Computed values

Formula  System  Theory  Result
the second transition state in the aqueous cleavage of the Ga-O bond of Ga(OH)2(H2O)-OGa(OH)2(H2O) (a cluster model of Ga2O3) by H2O2 (keeping its O-O bond)  3 further explicit waters, etchant at 1 mol/L, a path on which the metal first binds the new group; at this point: 2 H transfers  B3LYP-D4/C-PCM  interatomic distance r(Ga-O) for the bond to the departing group 1.887 Å; magnitude of the imaginary frequency ν‡ 435 1/cm
intermediate in the aqueous cleavage of the Ga-O bond of [Ga(OH)3-OSi(OH)3]⁻ (a cluster model of a silicate of Ga) by HCl  3 further explicit waters, etchant at 1 mol/L, its parts already together, a path on which the metal first binds the new group; at this point: with the bond whole and a new group other than water on the metal  B3LYP-D4/C-PCM  interatomic distance r(Ga-O) for the bond to the departing group 1.837 Å; new-bond length d(Ga–Cl) 2.233 Å; bond angle between the newly attached and departing groups 108 degrees
first transition state in the aqueous cleavage of the Ga-O bond of Ga(OH)2(H2O)-OSn(OH)3 (a cluster model of an oxide of In, Ga, Zn or Sn, such as IGZO or ITO) by HF with H3O⁺  3 further explicit waters, etchant at 1 mol/L, its parts already together, a path on which the metal first binds the new group; at this point: Ga-F forms and H transfer  B3LYP-D4/C-PCM  interatomic distance r(Ga-O) for the bond to the departing group 1.890 Å; magnitude of the imaginary frequency ν‡ 105 1/cm; Ga-F distance (forming bond) 2.727 Å; attack angle relative to the bond to the leaving group 66 degrees
second intermediate in the aqueous cleavage of the Ga-O bond of [Ga(OH)3-OSi(OH)3]⁻ (a cluster model of a silicate of Ga) by H2O2 (keeping its O-O bond)  3 further explicit waters, etchant at 1 mol/L, a path on which the metal first binds the new group; at this point: with the bond whole and a new group other than water on the metal  B3LYP-D4/C-PCM  interatomic distance r(Ga-O) for the bond to the departing group 2.273 Å
gaseous Ga(O)H  name: hydridooxogallium  ωB97X-D3(BJ)  internuclear separation R(Ga–O) 1.636 Å; internuclear separation R(Ga–H) 1.519 Å; angle H-Ga-O 180 degrees
second transition state of Ga-O bond breaking during aqueous etching of Ga₂O₃ with HF (modeled by the Ga(OH)F(H₂O)-OGa(OH)₂(H₂O) cluster)  3 further explicit waters, etchant at 1 mol/L, a path on which the metal first binds the new group; at this point: Ga-O breaks  B3LYP-D4/C-PCM  interatomic distance r(Ga-O) for the bond to the departing group 2.881 Å; magnitude of the imaginary frequency ν‡ 123 1/cm
gaseous Ga(OMe)3⁻  doublet, anion of: trimethoxogallium  ωB97X-D3(BJ)  Ga–O interatomic distance (central atom to ligand) 1.872 Å; minimum O-Ga-O angle 106 degrees; maximum bond angle θ(O-Ga-O) 107 degrees
third transition state in the aqueous cleavage of the Ga-O bond of [Ga(OH)3-OSi(OH)3]⁻ (a cluster model of a silicate of Ga) by HF with H3O⁺  3 further explicit waters, etchant at 1 mol/L, its parts already together, a path on which the metal first binds the new group; at this point: Ga-O breaks  B3LYP-D4/C-PCM  interatomic distance r(Ga-O) for the bond to the departing group 2.669 Å; magnitude of the imaginary frequency ν‡ 76 1/cm
intermediate minimum along the reaction coordinate for Ga–O scission by NH₃ in the water-solvated Ga₂O₃ model cluster Ga(OH)₂(H₂O)-OGa(OH)₂(H₂O)  3 further explicit waters, etchant at 1 mol/L, a path on which the metal first binds the new group; at this point: with the bond whole and a new group other than water on the metal  B3LYP-D4/C-PCM  interatomic distance r(Ga-O) for the bond to the departing group 1.892 Å; new-bond length d(Ga–N) 1.993 Å; bond angle between the newly attached and departing groups 104 degrees
second transition state in the aqueous cleavage of the Ga-O bond of [Ga(OH)3-OSi(OH)3]⁻ (a cluster model of a silicate of Ga) by HF  3 further explicit waters, etchant at 1 mol/L, a path on which the metal first binds the new group; at this point: 2 H transfers  B3LYP-D4/C-PCM  interatomic distance r(Ga-O) for the bond to the departing group 2.029 Å; magnitude of the imaginary frequency ν‡ 132 1/cm
intermediate minimum along the reaction coordinate for Ga–O scission by HCl in the water-solvated Ga₂O₃ model cluster Ga(OH)F(H₂O)-OGa(OH)₂(H₂O)  3 further explicit waters, etchant at 1 mol/L, its parts already together, a path on which the metal first binds the new group; at this point: with the bond whole and a new group other than water on the metal  B3LYP-D4/C-PCM  interatomic distance r(Ga-O) for the bond to the departing group 1.885 Å; new-bond length d(Ga–Cl) 2.199 Å; bond angle between the newly attached and departing groups 109 degrees
intermediate state in Ga-O bond cleavage by H₂PO₄⁻(aq) in Ga₂O₃ represented by the cluster Ga(OH)₂(H₂O)-OGa(OH)₂(H₂O)  3 further explicit waters, etchant at 1 mol/L, a path on which the metal first binds the new group; at this point: with the bond whole and a new group other than water on the metal  B3LYP-D4/C-PCM  interatomic distance r(Ga-O) for the bond to the departing group 1.905 Å